| Formula | Case | Method | Remark | Result |
|---|---|---|---|---|
| slab model of the orthorhombic Pca21 Hf0.5Zr0.5O2 (001) surface (free-standing, 8 cation layers) | polar along c, Hf and Zr ordered in alternate layers, positive face with 2 adsorbed H2O minus 1 H⁺, negative face with 2 adsorbed H2O plus 1 H⁺, all per 26 Å² | r2SCAN+rVV10 | not checked against measurements | cation layer 7–8 spacing change vs. bulk (layer 1 at the positive polar face) -0.5 % |
| substrate-free ZrO2 film 8 cation layers thick, cut parallel to the (-111) plane of the monoclinic P21/c crystal | 4 H2O adsorbed on each surface per 44 Å² cell | r2SCAN+rVV10 | not checked against measurements; some molecules are loosely bound and turn easily; sensitive to the arrangement of H | interlayer relaxation between cation layers 7 and 8 relative to the bulk (numbered from the surface with the higher vacuum level) 0.0 % |
| T-phase (P42/nmc) HfO2 (112) film with 8 layers of metal ions and vacuum on both sides | orientation given for a 3.6 × 3.6 × 5.2 Å bulk cell, 1 × 2 nitrogen atoms replacing 1 × 3 oxygen atoms per 36 Å² cell on each face | r2SCAN+rVV10 | not checked against measurements; the film left that phase as it relaxed, and what it became depends on the search | interlayer relaxation between cation layers 7 and 8 relative to the bulk (numbered from the surface with the higher vacuum level) -18.2 % |